With LAK on r2SCAN geometries, we obtain for a Zn atom (bonded to 5 O; 3.23 Å from the defect) at an O vacancy holding one H (charge -1; as H on metal; the missing O was bonded to 2 Ga and 2 Zn; nearest metals Ga at 1.8 Å, Zn at 2.5 Å, Ga at 2.9 Å, In at 3.3 Å and Zn at 3.5 Å) in low-density a-InGaZnO4 (ρ = 5.24 g/cm³) (remark: such values missed their lab check; a learned potential made the glass; it may ionize in a larger cell; metals trap two of the electrons, and in HSE06 such forms are almost never as stable as charge +1; includes a lasting rearrangement of the glass) a quadrupole coupling C_Q of ⁶⁷Zn of 14.1 MHz.